Simulation summary

LiPb2O6I (space group Fm-3m), (111)-plane biaxial strain: +3%
functional: AM05
remark: doubtful
harmonic mean of the directional hole effective masses: 1.745 m_0

NiSBr, 2D form, ε = +6% along the shortest lattice translation, zero transverse strain
functional: revPBE
theoretical band-gap energy: 0.0 eV

Al4As3Sb (space group Cm)
functional: GGA-PBEsol
average distance from the Al site to its 4 nearest neighbors: 2.515 angstrom

Pd (space group Fm-3m)
functional: GGA-PBE
remark: doubtful
DOS within ~0.4 eV of EF: 1.671 states/eV per atom

Mg2CdZnO4 (space group Amm2)
functional: HSE
theoretical lowest direct bandgap: 2.993 eV

HgSnBi2 (space group R3m)
functional: GGA-PBE
V/N: 40 Å^3/atom

Al2AsSb (space group Cm), (100)-plane biaxial strain: -0.8%
functional: GGA-PBEsol
strain energy per atom: 1.441 meV atom⁻¹
direction-averaged in-plane stress σip (positive for tension): -1.078 GPa

In3GaN3As (space group P3m1)
functional: GGA-PBEsol
remark: without LO-TO splitting
ω_max(Γ): 544 cm-1

copper thallium telluride (Cu2TlTe2) (space group I4/mmm), at the lattice parameters of Cu2TlSe2
functional: GGA-PBE
DOS within ~0.2 eV of EF: 0.321 states/eV per atom

indium aluminum arsenide (InAl3As4) (space group Pm), external pressure of 0.5 GPa
functional: GGA-PBEsol
harmonic mean of the directional hole effective masses: 0.215 m_0

Cd3Hg3S5Te (space group P3m1)
functional: Stillinger-Weber (force field)
V/N: 26 Å^3/atom

Ag-Cu-Al compound Ag2CuAl (space group C2/c)
functional: r²SCAN
heat of formation: 0.0 eV/atom

Al3NP2 (space group P3m1)
functional: PET-MAD-S 1.6 (machine-learned potential)
c44: 52.96 GPa
Hill-averaged Poisson ratio: 0.264
hardness (Vickers, empirical estimate): 8.248 GPa
longitudinal sound velocity vl (polycrystalline): 8.136 km s⁻¹
transverse wave speed cT in a polycrystalline solid: 4.609 km s⁻¹
θD from the mean sound velocity: 594.7 K

GeSiS4 (space group I-4), (001)-plane biaxial strain: +2%
functional: DFT-LDA
theoretical lowest direct bandgap: 2.465 eV

zirconium titanium sulfide (ZrTiS4) (space group P-3m1)
functional: optB88-vdW
V/N: 21 Å^3/atom

Cd4S2SeTe (space group P3m1)
functional: MACE-MPA-0 (machine-learned potential)
bulk modulus B0: 41 GPa

CsCl-type ruthenium aluminide
functional: r²SCAN
DOS within ~0.2 eV of EF: 0.757 states/eV per atom
mean Fermi velocity ⟨vF⟩: 5.815 10⁵ m/s

SnS2 (space group P63/mmc)
functional: DFT-LDA
total energy with respect to the Fd-3m structure: 277.3 meV atom⁻¹

cubic perovskite BaNbO3 (space group Pm-3m)
functional: r²SCAN
Hill-averaged Poisson ratio: 0.276
longitudinal sound velocity vl (polycrystalline): 6.856 km s⁻¹
transverse wave speed cT in a polycrystalline solid: 3.811 km s⁻¹
θD from the mean sound velocity: 527.1 K

simple cubic bismuth (space group Pm-3m)
functional: GGA-PBE
ρ_calc: 9.905 g cm⁻³
mean nearest-neighbour distance: 3.272 angstrom
a: 3.272 angstrom
average distance from the Bi site to its 6 nearest neighbors: 3.272 angstrom
expt.: Bi (R-3m): density 9.78 g/cm³ (printed as specific gravity)

indium gallium aluminum phosphide (InGaAlP3) (space group P3m1), at the lattice parameters of InGaAlAs3
functional: HSE
theoretical lowest direct bandgap: 1.469 eV

scandium aluminum gallium oxide (ScAl2GaO6) (space group R3), [1-100]–[0001] shear strain: +2.25%
functional: r²SCAN
remark: doubtful
harmonic mean of the directional hole effective masses: 4.017 m_0

Au-In compound Au2In (space group P6_3/mmc), external pressure of 15 GPa
functional: TPSS
DOS within ~0.2 eV of EF: 0.206 states/eV per atom

indium scandium oxide (InScO3) (space group R-3c)
functional: WC
V/N: 12 Å^3/atom

scandium gallium aluminum nitride (ScGaAl2N4) (space group P3m1), P3m1-ordered, unlike-pair fraction 40%
functional: GGA-PBEsol
a: 3.214 angstrom
unit-cell edge length c: 10.37 angstrom
ρ_calc: 4.024 g cm⁻³
mean nearest-neighbour distance: 1.926 angstrom

TaNb2CN2 (space group Immm), (001) biaxial strain, ε∥ = +3%, ε⊥ = 0
functional: MACE-MPA-0 (machine-learned potential)
strain energy per atom: 35.31 meV atom⁻¹
direction-averaged in-plane stress σip (positive for tension): 15.45 GPa

Mg6TeSeO12 (space group R-3)
functional: GGA-PBE
theoretical band-gap energy: 2.9 eV

scandium indium nitride (Sc3In2N5) (space group C2/m)
functional: GGA-PBEsol
heat of formation: -1.2 eV/atom

tellurium (space group Pm-3m)
functional: DFT-LDA
a: 3.131 angstrom
ρ_calc: 6.903 g cm⁻³
mean nearest-neighbour distance: 3.131 angstrom
shortest center-to-vertex distance in the Te coordination polyhedron: 3.131 angstrom
longest Te–X distance (X = first-shell neighbor): 3.131 angstrom
expt.: Te (metallic, P3121): density 6.25 g/cm³ (293 K)

tungsten molybdenum oxide (WMoO6) (space group Cmm2), ε_[010] = +0.5%, uniaxial
functional: GGA-PBE
longest Mo–X distance (X = first-shell neighbor): 1.794 angstrom
mean strain normal to the load axis: -0.201 %

Fe-Pt-Ni compound FePt3Ni2 (space group P2/m), (001) biaxial strain, ε∥ = +1.6%, ε⊥ = 0
functional: EAM (force field)
strain energy per atom: 9.203 meV atom⁻¹
direction-averaged in-plane stress σip (positive for tension): 7.049 GPa

CsGeClI2 (space group P4/mmm)
functional: GGA-PBEsol
V/N: 36 Å^3/atom